crystal & system & method & result \\
\hline
the gas-phase insertion SiH2I2 + SiH2 → SiH3SiHI2 & - & ωB97X-D3(BJ) & r(Si···H) in the product (cleaved bond) 3.15 Å; Mayer's bond order for the ruptured silicon-hydrogen bond in the reaction product 0.00; Si-Si distance (new bond in the product) 2.32 Å; Si-Si Mayer bond order (new bond in the product) 0.93; new Si–H bond length in the product 1.49 Å; Mayer bond index for the Si-H bond formed in the product 0.95 \\
intermediate in the aqueous cleavage of the Si-H bond of Si(OSiH3)(SiH3)(OH)-H (a cluster model of silicon with oxygen) by water & 3 further explicit waters, in pure water, associative path; at this point: adduct & B3LYP-D4/C-PCM & length of the Si–H bond to the leaving group 1.497 Å \\